| Compound | Case | Method | Remark | Result |
|---|---|---|---|---|
| polar o-phase (Pca21) Hf0.5Zr0.5O2 (001) film with 6 layers of metal ions and vacuum on both sides | polar axis c, Hf and Zr in alternate planes, 1×2 cell, with 2 × (OH⁻ added on the positive face and H⁺ added on the negative face), doped with 1 Ce for Hf per 53 Å² cell, dopants in the outermost cation layer at the polarization's negative face | LDA on r2SCAN+rVV10 geometries | not checked against measurements; sensitive to the arrangement of H | change in the vacuum level difference across the slab relative to the undoped slab (positively polarised face minus negatively polarised face) -0.52 eV |
| polar o-phase (Pca21) ZrO2 (111) film with 6 layers of metal ions and vacuum on both sides | P along c, +P face capped with 1 OH⁻ and −P face with 1 H⁺, 2 Al substituting Zr plus 1 O vacancy per 46 Å² cell, dopants at the film center | PBEsol on r2SCAN+rVV10 geometries | not checked against measurements; sensitive to the arrangement of H; its sign can depend on which middle layer the dopants took | change in the vacuum level difference across the slab relative to the undoped slab (positively polarised face minus negatively polarised face) 0.27 eV |
| isolated slab with 6 metal-atom layers built from bulk P42/nmc Hf0.5Zr0.5O2 in the (101) orientation | indexed on a 3.6 × 3.6 × 5.2 Å cell, Hf and Zr in alternate planes, 1×2 cell, bare, doped with 2 La for Hf and 1 O vacancy per 90 Å² cell, dopants in the middle layers | PBEsol on r2SCAN+rVV10 geometries | not checked against measurements; the doped film is only metastable; its sign can depend on which middle layer the dopants took | change in vacuum level difference upon doping (initially higher-E_vac face minus initially lower-E_vac face) 0.00 eV |